Cd6Be2Se5Te3 (P3m1) / PET-OMAD-S (machine-learned potential) / shear modulus (Hill average): 15.49 GPa / Young's modulus (Hill average): 42.06 GPa / elastic constant C11: 63.74 GPa / elastic constant C12: 39.28 GPa / elastic constant C13: 36.31 GPa / elastic constant C33: 100.7 GPa
Cd7STe6 (R3m, no. 160), (0001) biaxial strain, ε = -0.5% / HSE06 hybrid DFT / lattice constant a: 4.550 Å / lattice constant c: 78.79 Å / density: 5.589 g/cm³ / mean distance to the nearest neighbour: 2.770 Å / shortest distance from S to its first shell of neighbours: 2.552 Å / longest distance from S to its first shell of neighbours: 2.702 Å
HfVPtS6 (Cm, no. 8) / rVV10 (remark: without LO-TO splitting) / top optical phonon: 343 cm-1
Co5Pd (P-3m1, no. 164) / PET-OMat-S (machine-learned potential) / volume: 11.8 Å³/atom
Ce2YMn4Sn4 (Immm) / DFT (PBEsol) / net moment: 0.97 μB/atom
LaHfNO2 (Pmma, no. 51), under an applied pressure of 2.5 GPa / r2SCAN meta-GGA / lattice constant a: 5.898 Å / lattice constant b: 3.956 Å / lattice constant c: 5.921 Å / density: 8.735 g/cm³ / mean distance to the nearest neighbour: 2.142 Å / shortest distance from N to its first shell of neighbours: 2.043 Å
PdSe (P63/mmc) / BEEF-vdW / density of states within about 0.2 eV of the Fermi level: 0.527 states/eV per atom / mean Fermi velocity: 4.307 10⁵ m/s / shear modulus (Hill average): 8.94 GPa / Young's modulus (Hill average): 26.04 GPa / elastic constant C11: 109.5 GPa / elastic constant C12: 103.7 GPa
CoRhAg14 (Cmmm, no. 65) / HSE06 hybrid DFT / net moment: 0.13 μB/atom
Cd5Hg2STe6 (Cm, no. 8), (001) biaxial strain, ε = +2.4% / DFT (PBEsol) / energy relative to the unstrained cell: 5.795 meV/atom / mean in-plane stress, positive in tension: 1.219 GPa
Cu2GaAlS2Se2 (C2, no. 5) / mBEEF / hole mass (harmonic mean over directions): 0.576 m_e
LaTiPt2Ge2 (P-3m1, no. 164) / RPA@r2SCAN / energy of formation: -0.96 eV/atom
SnMg2F6 (P-62m), +0.5% uniaxial strain along [0001] / GLLB-SC / calculated smallest direct gap: 6.850 eV